DFT results

We ran vdW-DF2 on Y2Ta2O9 in C2/m and found that its average volume per atom is 15 Å³ per atom.